Computed values

B33 CuZr | LDA (remark: doubtful: it includes the strain energy of another functional's geometry) | E − E(CsCl-type): -31.94 meV atom⁻¹
BaSrHf2O6 (Fm-3m), -2.4% biaxial strain in the (001) plane | r²SCAN | average in-plane stress (tensile positive): -11.18 GPa
Pb2SnTiO6 (Pmm2), under +4.5% shear between [100] and [010] | GW (G₀W₀@PBEsol) | calculated band-gap energy: 3.24 eV
SnS, 2D sheet | r²SCAN | ⟨d_NN⟩: 2.576 Å | thickness t measured between outermost atomic centres: 2.938 Å | a-axis length: 3.942 Å | lattice parameter b: 4.498 Å | average nearest-neighbor distance at the 3-coordinate Sn site: 2.629 Å